{"compound": "Hf-Re-Cu compound Hf9Re4Cu", "space_group": "P6_3/mmc, no. 194", "method": "DFT-r2SCAN", "energy given off on taking up F2 [eV per molecule]": 10.05, "mass that the first step takes up as F2 [%]": 17.3}
{"compound": "Mn-Fe-Co-Ni compound MnFeCoNi", "space_group": "F-43m, no. 216", "method": "DFT-r2SCAN", "remark": "the crystal is unstable", "energy given off on taking up F2 [eV per molecule]": 8.57}
{"compound": "Zr5ZnSb3", "space_group": "P63/mcm", "method": "DFT-r2SCAN", "energy given off on taking up F2 [eV per molecule]": 9.53, "mass that the first step takes up as F2 [%]": 16.1}
{"compound": "zirconium nickel antimonide (Zr5NiSb3)", "space_group": "P6_3/mcm, no. 193", "method": "DFT-r2SCAN", "energy given off on taking up F2 [eV per molecule]": 9.69, "mass that the first step takes up as F2 [%]": 19.4}
{"compound": "ZrMoSi", "space_group": "Pnma", "method": "DFT-r2SCAN", "energy given off on taking up F2 [eV per molecule]": 9.40, "mass that the first step takes up as F2 [%]": 35.3}
{"compound": "manganese iron silicide (MnFeSi2)", "space_group": "P2_1, no. 4", "method": "DFT-r2SCAN", "remark": "the crystal is unstable", "energy given off on taking up F2 [eV per molecule]": 8.63}
{"compound": "Mn-Fe-Co compound MnFeCo2", "space_group": "Fm-3m, no. 225", "method": "DFT-r2SCAN", "energy given off on taking up F2 [eV per molecule]": 8.44, "mass that the first step takes up as F2 [%]": 8.3}